LAK on r²SCAN+rVV10 geometries predicts that W-site-doped 2H-WS<sub>2</sub> (P63/mmc) with an atomic ratio V/(W + V) of 3.12% (5.7×10²⁰ cm⁻³) (layered bulk crystal, periodic neutral dopants, pristine r2SCAN+rVV10 cell, no SOC) (remark: not checked against measurements) has a hole–dopant scattering potential (rms matrix element × cell volume) for states 0.57 Å⁻¹ apart and 0.52 eV from the band edge of 96 eV Å³. HSE06 on r²SCAN geometries predicts that c-Ge (Fd-3m) at a substitutional V doping level of 6.8×10²⁰ cm⁻³ (atomic fraction 1.56%) (periodically repeated neutral dopants, lattice constants fixed at the undoped r2SCAN values, no SOC, L-point conduction band edge) (remark: not checked against measurements) has a hole–dopant scattering potential (rms matrix element × cell volume) for states 0.55 Å⁻¹ apart and 0.38 eV from the band edge of 68 eV Å³.